Within transition-state theory on rev-vdW-DF2//r²SCAN+rVV10 (no better than guessing on published processes), the initial uptake of MoCl5 after the inhibitor pyridine (100 Pa; a full layer wherever it stays) on bare Mo(110) vs. AlN(0001) with θ(NH₂) = 0.75 and θ(NH₃) = 0.25 per top Al atom (precursor at 10 Pa) (remark: this method missed its lab check on sticking probabilities; first steps on ideal surfaces, not a film's selectivity; the limits are for a further step that takes 1 s or no time; this approach missed its lab check on selectivity; uptake on AlN may be too low; uptake on Mo(110) may be too high) is found to have a lower limit of log10 r_uptake(Mo(110)) − log10 r_uptake(AlN) at 400 °C of -1.9, a lower limit of log10 r_uptake(Mo(110)) − log10 r_uptake(AlN) at 550 °C of -3.9, an upper limit of log10(R_Mo(110)/R_AlN) for uptake at 400 °C of 4.7 and an upper limit of log10(R_Mo(110)/R_AlN) for uptake at 550 °C of 4.7.